{"formula": "hydroxylated monoclinic HfO2(001), with 7.6 bridging OH per nm², then modified (OH replaced by Br: 3.8 per nm²)", "case": "recoil ejection of HfBr from the surface, single trajectory, E_recoil = 11.91 eV, HfBr with its bridging ligands kicked collectively along the outward normal, 5 Hf–O + 1 Br–Hf bonds to the surface, Hf depth 2.60 Å below the top atom, cell area 1.06 nm², 0 K, leaving fragment = kicked atoms + ligands still attached − any lost", "xc": "r2SCAN molecular dynamics", "remark": "may be off, as the trajectory didn't conserve energy well", "vertical rise of the escaping fragment at 253.3 fs [Å]": 3.50, "vertical rise of the escaping fragment at 313.3 fs [Å]": 4.01, "vertical rise of the escaping fragment at 368.52 fs [Å]": 4.51, "vertical rise of the escaping fragment at 424.74 fs [Å]": 5.00, "vertical rise of the escaping fragment at 499.67 fs [Å]": 5.50, "vertical rise of the escaping fragment at 595.02 fs [Å]": 6.00}
{"formula": "Si0.5Ge0.5(100)-(2×1) with one H on each dimer atom, then H replaced by F at 4.9 per nm²", "case": "recoil ejection of F from the surface, kick along the outward normal to the F atom, which has 1 F-Si bond to the surface and is outermost, 1.22 nm² cell at 0 K, one trajectory after a recoil of 5.167 eV, the departing fragment being the kicked atoms with any ligands that hung on them, less any that have broken away", "xc": "r2SCAN molecular dynamics", "remark": "may be off, as the trajectory didn't conserve energy well", "vertical rise of the escaping fragment at 7.72 fs [Å]": 0.53, "vertical rise of the escaping fragment at 16.59 fs [Å]": 1.02, "vertical rise of the escaping fragment at 48.09 fs [Å]": 1.52, "vertical rise of the escaping fragment at 67.59 fs [Å]": 2.02, "vertical rise of the escaping fragment at 193.59 fs [Å]": 2.50}